Simulation summary

crystal & space group & method & remark & result \\
\hline
MnHfAs2O8 & I-4m2 & PBEsol+DMFT & not the ground state & largest persistent d-electron local moment in the paramagnet 4.862 μ_B; largest unscreened (instantaneous) d-shell local moment 4.876 μ_B \\
V4MnAl & P4/mmm & PBEsol+DMFT & - & largest persistent d-electron local moment in the paramagnet 0.516 μ_B; largest unscreened (instantaneous) d-shell local moment 1.999 μ_B; quasiparticle mass enhancement factor m*/m$_b$ 1.425 \\